3C-SiC, C-site Be, charge q = 0, 2S = 2 / DFT-HSE06 (remark: from a small supercell, whose images affect the defect strongly) / on-site force constant of Be (softest direction) 12.5 eV/Å² / on-site force constant of Be (intermediate direction) 12.6 eV/Å² / on-site force constant of Be (stiffest direction) 21.1 eV/Å²